DFT results

[rSCAN] SiO2 (silicon(IV) oxide) [I41/amd], P = 1.5 GPa (remark: doubtful: it includes the strain energy of another functional's geometry): enthalpy relative to the Fd-3m structure = 92.52 meV/atom